Simulation summary

| crystal | space group | case | theory | result |
|---|---|---|---|---|
| Nb3Ti8SbO26 | P2/m, monoclinic | - | DFT-r2SCAN | volume 13 Å³ per atom |
| Ga2Zn3Ge3As8 | P-4, tetragonal | - | r2SCAN+rVV10 | binding energy of a hydrogen-like donor 9.6 meV; orbital radius of a hydrogen-like donor 51.1 Å; static permittivity that screens a point charge 14.6 |
| Ta-W-Pd compound TaW2Pd | P4/nmm, tetragonal | (001) facet | DFT-r2SCAN | adsorption energy of whole H2O in r2SCAN -0.48 eV |
| Ba-Ni-Al compound BaNi8Al10 | P4/mmm, tetragonal | (001) facet, treated as non-magnetic | DFT-r2SCAN | work function 2.0 eV |
| InCaSrNaO4 | P2/c, monoclinic | - | DFT-r2SCAN | net magnetic moment 0.0 μB per atom |
| indium oxide fluoride (InOF) | P63mc, hexagonal | - | DFT-HSE06 | calculated least direct gap 3.50 eV; calculated band gap with spin-orbit coupling 3.26 eV |
| ordered Mg0.25Cd0.5Zn0.25S | I-42m, tetragonal | - | DD-r2SCANH with spin-orbit coupling | excess of the least direct gap over the band gap by DD-r2SCANH 0.00 eV |
| Mg2BeZn3P4 | P-3m1 | - | DFT-r2SCAN | calculated band gap 1.2 eV |
| RuB144O23 | P3m1 | - | DFT-r2SCAN | formation energy -0.7 eV per atom |
| NaAlGeSe4 | I222 | - | DFT-HSE06 | calculated least direct gap 2.37 eV; calculated band gap with spin-orbit coupling 2.37 eV |
| anatase-type SnO2 | I41/amd | ion: H, by: interstitial, directions: 3 | HSE06 (on a learned potential's structures, which DFT didn't relax again where its forces were small, with any size correction from that potential's own relaxations, and in HSE06's lattice) | migration barrier for interstitial H in all three directions, by HSE06 1.37 eV |
| nickel gallium telluride (Ni6GaTe2) | Cmmm, orthorhombic | - | DFT-r2SCAN | formation energy -0.2 eV per atom |
| strontium yttrium silicide (SrY3Si4) | Pmmn, orthorhombic | - | DFT-PBEsol | net magnetic moment 0.0 μB per atom |
| cobalt platinum oxide (CoPt2O) | C2/m, monoclinic | - | DFT-r2SCAN | formation energy -0.3 eV per atom |
| ordered GaSn0.5Ge0.5Te | R3m, rhombohedral | - | r2SCAN+rVV10 | formation energy -0.3 eV per atom |
| hafnium tantalum carbide (HfTa3C4) | Pm-3m, cubic | - | DFT-r2SCAN | shear modulus 229 GPa; Young's modulus 553 GPa |
| Al5Si18C20PN4 | Pm, monoclinic | - | derived from HSE06, and from the study of doping limits (r2SCAN, against HSE06's band edges) | span between the two doping limits 0.70 eV |
| cesium zinc oxide (Cs2ZnO2) | Ibam, orthorhombic | - | r2SCAN+rVV10 | net magnetic moment 0.0 μB per atom |
| TaCo3 | P63/mmc | (20-21) surface | DFT-r2SCAN | surface energy 2.8 J/m² |
| TaPd2 | I4/mmm | (112) surface | DFT-r2SCAN | work function 3.9 eV |
| vanadium tungsten gallium boride (VW2Ga2B4) | Immm, orthorhombic | - | DFT-r2SCAN | density 10.72 g/cm³; energy above competing phases 103 meV/atom; cohesive energy 6.00 eV/atom; states at Fermi level 0.29 per eV per atom |
| cesium silver vanadium sulfide (Cs2AgVS4) | Fddd, orthorhombic | (013) facet | DFT-r2SCAN | surface energy 0.2 J/m² |
| dicalcium ferrite (Ca2Fe2O5) | P-3m1, trigonal | - | r2SCAN+U | bulk modulus 136 GPa |
| Cs2Cu2MgI6 | P21/m | - | r2SCAN+rVV10 | net magnetic moment 0.0 μB per atom |